Crystal & Case & Theory & Remark & ¹⁷O NMR quadrupolar coupling parameter C_Q [MHz] \\
\hline
low-density amorphous InGaZnO$_{4}$ (4.75 g/cm³) & O atom (bonded to 2 In and 1 Ga; 3.00 Å from the defect) at interstitial H (charge -1; as H on metal; nearest metals Zn at 1.6 Å, In at 2.5 Å, Zn at 2.7 Å, Zn at 3.0 Å and In at 3.1 Å) & HSE06 on r2SCAN geometries & such values missed their lab check; a learned potential made the glass; usually not the lowest form at this charge; includes a lasting rearrangement of the glass & 5.58 \\